DFT results

braunite Mn7SiO12 / rev-vdW-DF2 / spin contribution to the Mn magnetic moment 3.85 μ_B
delta′-LiAl3 in Pm-3m, cubic / r²SCAN+D4 / formation energy from the elements -0.1 eV atom⁻¹
CuAl2O4 in Fd-3m / r²SCAN0 / calculated smallest direct gap 4.44 eV
BaV6O11 in P63/mmc / r²SCAN+U / formation energy from the elements -2.6 eV atom⁻¹